First-principles data

tetragonal CuZrGeAs(1 0 0) (P4/nmm) (3.7 Å film) was studied in optPBE-vdW (remark: doubtful: it includes the strain energy of another functional's geometry), where its surface energy equals 1.32 J/m². monoclinic Sn₃Se₄(0 0 1) (C2/m) (18.6 Å film) was studied in HSE (remark: doubtful: it includes the strain energy of another functional's geometry), where its surface energy equals 0.36 J/m². Within r²SCAN+SOC, ullmannite-type BiIrTe(0 0 1) (9.8 Å film) (remark: doubtful: it includes the strain energy of another functional's geometry) is found to have a surface energy of 0.86 J/m². The (100) surface of Zr3InC (C2/m) (9.7 Å film) was studied in GGA-PBEsol, where its surface energy equals 1.81 J/m². The (001) surface of Cs2VF4 (I4/mmm) (7.3 Å film) was studied in PET-OMat-S (machine-learned potential) (remark: not the ground state), where its surface energy equals 0.07 J/m². monoclinic PtZr₂Ge(0 1 0) (P2₁/m) (7.8 Å film) was studied in HSE (remark: doubtful: it includes the strain energy of another functional's geometry), where its surface energy equals 1.88 J/m². Within LDA, orthorhombic FeCo(0 1 0) (Cmme) (4.0 Å film) (remark: doubtful: it includes the strain energy of another functional's geometry) is found to have a surface energy of 3.03 J/m². Within BLYP, hexagonal InRuLa₃(101̄0) (P6₃/mmc) (13.0 Å film) (remark: doubtful: it includes the strain energy of another functional's geometry) is found to have a surface energy of 0.48 J/m². Within LDA, orthorhombic CoRu₂Sc₃(0 1 0) (Cmmm) (19.9 Å film) (remark: doubtful: it includes the strain energy of another functional's geometry) is found to have a surface energy of 2.28 J/m². The (001) surface of Na2AgCl3 (Immm) (11.7 Å film) was studied in PET-MAD-S 1.6 (machine-learned potential), where its surface energy equals 0.37 J/m². layered perovskite VSr₂O₄(0 0 1) (6.3 Å film) was studied in SevenNet-l3i5 (machine-learned potential), where its surface energy equals 0.51 J/m². monoclinic SrSb₂(0 1 0) (P2₁/m) (6.5 Å film) was studied in GGA-PBEsol, where its surface energy equals 0.71 J/m².